Crystal  Space group  System  Theory  Remark  Result
trigonal BaO6OsPb  P312, #149  neutral Xe(i), 27-atom cell  DD-r2SCANH  -  calculated widest gap near the Fermi level 1.018 eV; calculated gap between filled and empty levels 0.817 eV
hexagonal B6HfSc2  P6/mmm, #191  -  GGA-PBEsol  -  bulk modulus 221 GPa
cubic ordered FrCl0.25Br0.75  Pm-3m, #221  S(Br), 1 in 12  HSE  doubtful  largest spin moment on one atom 0.901 μB
Ba4Mg4PbGe3  I4mm  -  PET-OMAD-S (machine-learned potential)  -  volume 29 Å³ per atom
monoclinic Hf2Ni2Zn3  C2/m, #12  (100) facet, 4.1 Å film  GGA-PBEsol  -  density of states within about 0.2 eV of the Fermi level 0.920 states/eV per atom
trigonal AuY3Zn2  P-3m1, #164  (11-20) facet, 10.0 Å film  HSE  doubtful: it includes the strain energy of another functional's geometry  surface energy 1.1 J/m²
LaNi2BiAs  P4/nmm  (100) surface, 6.6 Å film  GGA-PBEsol  doubtful: the cells may differ in a second way, such as a distortion that only some of them made, so their differences needn't come from the stated change  work function 3.9 eV
tetragonal Se5Sr4Y  I4/m, #87  neutral Vac(Sr), 30-atom cell  r²SCAN  -  mean outward shift of the defect site's first shell of neighbours 0.073 Å; largest shift of a host atom 0.152 Å
BeCu2Br4  I-42m  -  r2SCAN+SOC  -  hole mass (harmonic mean over directions) 1.471 m_e
tetragonal RuTa8  I4/mmm, #139  (110) facet, 20.7 Å film  DFT-LDA  -  density of states within about 0.2 eV of the Fermi level 1.015 states/eV per atom
NbRu2Cu  P4/mmm  neutral Cu-on-Nb antisite, 32-atom cell, from the pure elements  HSE  doubtful: it includes the strain energy of another functional's geometry  formation energy 2.8 eV
monoclinic AlB5N6  C2, #5  (100) facet, 11.9 Å film  HISS  doubtful: it includes the strain energy of another functional's geometry  surface energy 2.4 J/m²